1. Zr2TaSb (P4/mmm): DFT (PBEsol) formation energy per atom -0.38 eV/atom
2. La2Ni4P3 (I-4m2): DFT (PBEsol) (remark: without LO-TO splitting) highest Γ-point phonon frequency 395 1/cm
3. VWO2 (R-3m): PBEsol+DMFT largest persistent d-electron local moment in the paramagnet 0.689 μB, maximum instantaneous local moment of a d shell 1.850 μB, quasiparticle mass enhancement 1.678
4. MgSn2CdTe4 (P2/m, #10): LAK calculated electronic band gap 0.00 eV
5. BaInAlO4 (I4mm, #107): WC reciprocal of the direction-averaged inverse hole effective mass 1.609 m_e
6. ScNi2Si3 (I4/mmm, #139), +3% uniaxial strain parallel to [100]: DFT (r2SCAN) DOS within ~0.4 eV of EF 0.466 states/eV per atom, strain-induced change in total energy 6.944 meV atom⁻¹, uniaxial stress (tension positive) 5.499 GPa
7. TiRuPt2Si5 (P3m1, #156), -1.5% uniaxial strain parallel to [0001]: DFT (r2SCAN) calculated electronic band gap 0.00 eV
8. CuAlTe2 (Pmm2, #25): PBE0 (remark: doubtful: it includes the strain energy of another functional's geometry) energy relative to the I-42d ordering 9.994 meV atom⁻¹
9. Lu2CuN3 (Immm, #71), fixed La2CuN3 cell: DFT (PBEsol) DOS within ~0.2 eV of EF 0.537 states/eV per atom
10. TlMgSbBr6 (P312, #149): PET-OMAD-S (machine-learned potential) G_Hill 5.81 GPa, isotropic Young's modulus in the Voigt–Reuss–Hill (VRH) scheme 15.60 GPa, elastic stiffness coefficient c11 31.19 GPa, elastic stiffness coefficient c12 19.11 GPa, elastic stiffness coefficient c13 12.46 GPa, elastic stiffness coefficient c33 15.27 GPa
11. Pb3O4 (Pbam, #55), -0.5% uniaxial strain parallel to [100]: DFT (r2SCAN) reciprocal of the direction-averaged inverse hole effective mass 0.525 m_e, strain-induced change in total energy 0.069 meV atom⁻¹, uniaxial stress (tension positive) -0.264 GPa
12. AgSe2O5 (C2/c, #15), biaxially strained by -3% in the (001) plane: rev-vdW-DF2 strain-induced change in total energy 6.123 meV atom⁻¹, average of the two in-plane principal stresses (tension taken as positive) -2.060 GPa
13. Ag8Tl (I4/mmm, #139): hybrid DFT (HSE06) calculated electronic band gap 0.00 eV
14. FeIrPt6 (I4/mmm, #139): r²SCAN+SOC DOS within ~0.2 eV of EF 0.767 states/eV per atom, maximum site-projected spin moment 3.444 μB, maximum absolute m_orb over all atomic sites 0.059 μB
15. AgCu4CoSn2 (Pmm2, #25), biaxially strained by -2% in the (010) plane: optPBE-vdW calculated electronic band gap 0.00 eV
16. GeTiO3 (P4mm, #99): HLE17 optical transition energy (median) 6.628 eV